| formula | symmetry | system | functional | nearest-neighbour distance d_NN of Pd (neighbour: P), charge 0 [Å] | Pd off-site displacement, q = 0 [Å] | nearest-neighbour distance d_NN of Pd (neighbour: P), charge -2 [Å] | Pd off-site displacement, q = -2 [Å] | nearest-neighbour distance d_NN of Pd (neighbour: P), charge -3 [Å] | Pd off-site displacement, q = -3 [Å] |
|---|---|---|---|---|---|---|---|---|---|
| zinc blende GaP | #216 | Pd-on-Ga substitution | DFT (r2SCAN) | 2.33 | 0.11 | 2.33 | 0.04 | 2.29 | 0.02 |